Calculated properties

* Si2N2O, recoiling Si atom, sinoite structure, axes c < b < a, bonded to 3 N and 1 O, 200-atom cell at 0 K, kicked along [-0.25 0.69 1], 46° from pointing at a bonded neighbour, on a line that passes 0.5 Å from the O atom 3.3 Å ahead: r²SCAN molecular dynamics (remark: this method missed its lab check in oxides; from the kinematics of one head-on collision with a free atom) minimum Xe ion energy to give the threshold recoil (for any lasting damage) 77.2 eV, minimum electron energy to give the threshold recoil (for any lasting damage) 409 keV